DFT results

Formula; Symmetry; System; Functional; m_e* [m_0]
LiTaO3 (lithium tantalate); Pnma, No. 62; at 3 GPa; r2SCAN; 1.12